Calculated properties

Calculations on an extra Co atom in amorphous Al2SiO5 (charge 0, mean over cells' lowest sites) with HSE06 on r2SCAN geometries (remark: not checked against measurements; a learned potential made the glass) yield a solution energy referenced to the isolated Co atom of -0.98 eV.

With LC-ωPBE-D3(BJ)/SMD//B3LYP-D4, we obtain for the Si–N bond-breaking reaction between OH⁻ and a cluster mimicking silicon nitride (Si(OH)3-NHSiF3) under aqueous conditions (with 3 extra explicit water molecules and 1 M etchant, via an associative route) (remark: this method missed its lab check; no saddle was found, so a constrained structure stands in for it) a relative free energy of TS2 at 25 °C (Si-N cleavage, separated reactants taken as zero) of 47.1 kJ mol⁻¹.

With r2SCAN+rVV10//rev-vdW-DF2, we obtain for Al(CH3)3 adsorbed on Al-terminated γ-TiAl(110) precovered with 4.4 N(CH3)2 per nm² (surface cell area 1.37 nm²) (remark: the same calculation in rev-vdW-DF2 missed its lab check on clean surfaces; an adsorbed state may be short-lived; it may split as it lands; the slab's lower magnetic state isn't used; it binds differently on the clean surface) an adsorption energy relative to that on the clean surface (positive = destabilized) of 0.70 eV.

With r2SCAN ΔSCF on r2SCAN+rVV10 geometries, we obtain for an I atom (bonded to Ti, and to 2 Ir of the surface; one of 2 alike) of intact adsorbed TiI4 on bare (111)-oriented iridium surface (at a coverage of 0.98/nm²) (remark: not checked against measurements; partly dissociated, with a bond stretched by over 18%; at best metastable, as a reacted form is lower) a core-level I 3d5/2 binding-energy shift (relative to I bonded to Ti in gaseous titanium tetraiodide, after adding the adsorbate-free surface's work function) of -0.93 eV, an initial-state part of the I 3d5/2 shift (relative to I bonded to Ti in gaseous titanium tetraiodide, after adding the adsorbate-free surface's work function) of 1.65 eV and a final-state (screening) part of the I 3d5/2 shift (relative to I bonded to Ti in gaseous titanium tetraiodide, after adding the adsorbate-free surface's work function) of -2.58 eV.

With RPBE ΔSCF on r2SCAN+rVV10 geometries, we obtain for a surface Co atom (bonded to 9 Co, and to C of the adsorbate; 0.1 Å above the adsorbate-free surface's top heavy atom; one of 3 alike) beside the adsorbed product of the step Mo(CO)6 → Mo(CO)5* + CO* on bare Co(0001) (coverage 1.19 per nm²) (remark: its lab check passed, but had no case like this; its calibration, in a metal, may not carry over; the product may have lower forms; about the mean of a spin-split line) a binding energy of the Co 2p3/2 photoemission line (zero at the Fermi level, calibrated using one measured line) of 778.14 eV.

With DFT-PBEsol, we obtain for Ir on Al's site at the 1/2⟨110⟩ 60° dislocation in Al (space group Fm-3m) (Burgers vector 1/2⟨110⟩, line along ⟨110⟩, glide plane (111), one defect per 8.5 Å of line) (remark: the same calculation in r2SCAN missed its lab check) a binding energy to the dislocation (positive = attractive) of 0.31 eV.

With r2SCAN with half a core hole, we obtain for an O atom (neighbours Ga at 1.85 Å (which has 4 O), In at 2.10 Å (6 O), In at 2.11 Å (6 O)) in amorphous In-Ga-Zn oxide (In:Ga:Zn = 1:2:1) (defect-free, quenched sample 6, 1 eV broadening, energy scale calibrated to ZnO's measured peak) (remark: not checked against measurements; a learned potential made the glass) an oxygen K-edge photoabsorption cross section at peak 1 of 3 of 1.00 Mb, an O K-edge XANES peak height (absolute cross section, 2nd of 3 peaks) of 1.01 Mb and an O K-edge XANES peak cross-section (peak 3 of 3) of 0.84 Mb.

Calculations on the point defect Mn_Ti in tetragonal SrTiO3 (net magnetization 4 μB (q = -1), 5 μB (q = -2)) with r2SCAN + one-dimensional multiphonon theory with HSE06 coupling (remark: the carrier changes its orbital on the way; one charge would lose its carrier to a band; depends on the cell's size; may include a distortion of the host itself; from an extrapolated curve; such values missed their lab check badly, and real capture can be far faster) yield a σ_n (direct multiphonon, 300 K, q = -1) of 1e-20 cm².

With LC-ωPBE-D3(BJ)/SMD//B3LYP-D4, we obtain for the oxidation of Ge(OH)F2–SiH3 (SiGe model cluster) at the Ge–Si bond by CH3COOOH(aq) (extra explicit H2O: 3, etchant: 1 mol/L, path: alternative to lowest found, mechanism: multistep oxidation) (remark: this method missed its lab check; rough, as a constrained structure stands in for a saddle; ωB97M-V's barriers for Ge and SiGe are far above those from measured etch rates) a Gibbs free energy barrier at 25 °C (largest rise from the reactants or any preceding minimum) of 74.1 kJ mol⁻¹.

Calculations on single niobium atom on free-standing monolayer 1H-MoS2 with O in place of both S atoms of one column with rev-vdW-DF2 on r2SCAN+rVV10 geometries (remark: not checked against measurements; a trap on the path costs more to leave) yield a penetration barrier through the sheet from the landing site of 2.02 eV.

With DFT-PBEsol, we obtain for the band of the antisymmetric deformation of CH3 bonded to O (6 modes per cell) at the reacting site before the step O-Hf(OMe)3* + H2O → O-Hf(OH)(OMe)2* + MeOH (earlier: Hf(OMe)4 monomer binds at O-H and loses OMe as MeOH) on α-cristobalite SiO2(101) with 4.9 single silanols per nm² (1.6 nm² cell) (remark: such values missed their lab check in r2SCAN+rVV10) an intensity-weighted band center in the harmonic approximation of 1423 cm^-1.

With r2SCAN ΔSCF, we obtain for a Ti atom (bonded to 5 N at 2.01 to 2.16 Å and 1 F at 2.21 Å; bonded to the added F; in the electrode's outer plane) at F on O's site (2.0 Å into the amorphous SiO2 from the electrode's outer plane) in a stack of amorphous SiO2 between TiN(001) electrodes with 1.7 more O per nm² (remark: atoms' shifts narrowly missed their lab check; one small model of the interface) a change in the same atom's Ti 2p binding energy on introducing the defect of 0.22 eV.

Calculations on the point defect Mo_Al in 2H-AlN (charge 0, spin 1/2, about Cs symmetry, nucleus: Mo with 5 N at 1.98 to 2.63 Å, part of the defect and with the most spin) with DD-PBE0 on HSE06 geometries (remark: transition-metal guests' couplings missed their lab check; the ground state is unsure; the orbital term is left out, and may be large) yield an A_iso(⁹⁵Mo) of 78.2 MHz and an anisotropic ⁹⁵Mo hyperfine constant b (A∥ = a + 2b) of 26.6 MHz.

With r2SCAN+rVV10, we obtain for the band of the Zr-O stretch of O bonded to Mo and Zr (mixed with the Mo-O stretch of O bonded to Mo and three Zr; Mo-Cl stretch of Cl bonded to Mo; one mode per cell) at the reacting site after the step MoO2Cl2 → MoO2Cl* + Cl* on bare monoclinic ZrO2 (-111) slab (cell area 1.3 nm²) (remark: such values missed their lab check in r2SCAN+rVV10; the product may have lower forms) a harmonic frequency of 481 cm^-1.

Calculations on Rh(110) with one Rh atom 4.0 Å below the surface replaced by Zr with BEEF-vdW on rescaled rev-vdW-DF2 geometries (remark: the same calculation in rev-vdW-DF2 missed its lab check on pure metals) yield a formation energy of substitutional Zr on the Rh site (referenced to the elemental solids) of -2.41 eV and a ΔE_seg (this site minus the equivalent site at 5.2 Å depth) of -0.13 eV.

Calculations on a C atom (bonded to 2 O, and to N of the surface) of intact adsorbed CO2 on bare (0001) β-Si3N4 (at a coverage of 0.67/nm²) with r2SCAN ΔSCF on r2SCAN+rVV10 geometries (remark: not checked against measurements; the surface is metastable, as it has a lower form) yield a C 1s XPS shift due to initial-state effects, relative to C with 2 bonded O neighbors in CO2 vapor of 1.60 eV.

With HSE06-D3(BJ)//r2SCAN+rVV10, we obtain for the reaction SiCl4 → SiCl3* + Cl* (dissociative adsorption) on bare α-Al2O3(0001) (1.37 nm² cell) (remark: r2SCAN+rVV10 missed its lab check on barriers) a transition-state energy above the adsorbed reactants of 0.77 eV, a transition-state energy relative to the separated reactants of -0.12 eV, a reverse barrier of 1.96 eV and an overall activation energy (maximum energy increase from any state to any later state) of 0.77 eV.

With DFT (r2SCAN), we obtain for an O atom (bonded to 4 In at 2.18 to 2.25 Å) in indium zinc oxide (amorphous, 1 In per 1 Zn) (quenched structure 5, no defects) (remark: such values missed their lab check; a learned potential made the glass) an electric quadrupole coupling constant C_Q of the O-17 nucleus of -2.39 MHz and an asymmetry parameter of the nuclear quadrupole interaction of 0.39.

With DD-PBE0 on HSE06 geometries, we obtain for a nearest-neighbor C_i–Si_C pair in 4H-SiC (4H polytype, charge +1, spin 1/2, on the quasi-cubic site of C, about Cs symmetry, nucleus: Si with 4 C at 1.80 to 1.89 Å, 1.8 Å from the atom with the most spin) (remark: this charge is never the stable one) a local spin population from Voronoi analysis of 0.002 electrons.

Calculations on the aqueous cleavage of the Ga-O bond of Ga(OH)2(H2O)-OSi(OH)3 (a cluster model of a silicate of Ga) by HF (3 further explicit waters, etchant at 1 mol/L, a path on which the metal first binds the new group) with ωB97M-V/C-PCM//B3LYP-D4 (remark: this method missed its lab check; the metal has fewer neighbors than in many solids, so may react far more easily than its film; the metal may hold too few waters; ωB97M-V's barriers on metals are below measured ones; forms with a further bridge, which can be much lower, were left out) yield a Gibbs free energy barrier at 25 °C (largest rise from the reactants or any preceding minimum) of 38.1 kJ mol⁻¹ and a log10 of the pseudo-first-order Eyring rate constant per bond in s⁻¹ at 25 °C and 1 mol/L etchant of 6.1.

Calculations on a Cl atom (in Cl5W; bonded to W; Cl-W 2.27 Å; one of 2 alike) of reacted WCl6 (split into Cl5W (on Co and Si) and Cl (on Si)) on Si-terminated bare CoSi2(111) surface (outermost trilayer Si-Co-Si) (at a coverage of 0.91/nm²) with r2SCAN+rVV10 (remark: other products may be lower) yield a height h above the top non-H atom of the adsorbate-free slab of 2.6 angstrom.

With r2SCAN+rVV10, we obtain for a shorted capacitor of wurtzite ZnO (0001) between Cu(111) electrodes (8 cation planes thick, fcc Cu strained to fit the film, abrupt single-domain model, planes counted from the interface that the polarization points away from) (remark: not checked against measurements) an out-of-plane polar cation–anion displacement in cation layer 1 of 0.64 angstrom, an out-of-plane polar cation–anion displacement in cation layer 2 of 0.64 angstrom, an out-of-plane polar cation–anion displacement in cation layer 3 of 0.64 angstrom, an out-of-plane polar cation–anion displacement in cation layer 4 of 0.64 angstrom, an out-of-plane polar cation–anion displacement in cation layer 5 of 0.64 angstrom and an out-of-plane polar cation–anion displacement in cation layer 6 of 0.64 angstrom.

With HISS, we obtain for an interstitial O atom near the interface of Al2O3 with GaN(0001) (5.9 Å into the GaN from interface 1, the Ga face, (0001), of GaN against Al2O3, bonded to 4 Ga at charge +2, bonded to 3 Ga + 1 N at charge 0) (remark: one site in one model; includes a wider rearrangement of the stack; the defect moves or rebonds away from this site; the same calculation in HSE06 missed its lab check) an effective correlation energy U_eff at charge state +1 of 0.04 eV.

With HISS, we obtain for an O₂Si≡Si• centre near the SiO2/Si(110) interface (1.4 Å into the amorphous SiO2 from interface 1, total charge 0, reaction: Si-F + H2O → Si-OH + HF) (remark: one path at one site in one model; a route with other bond changes is lower; not checked against measurements) an activation energy of the forward reaction of 1.96 eV.